DFT results

NbTaSc₂O₈ (P2), neutral Cuᵢ, supercell of 24 atoms
functional: DFT (PBE)
net spin magnetisation per cell: 1 μB
max. atomic spin moment m_s: 0.176 μB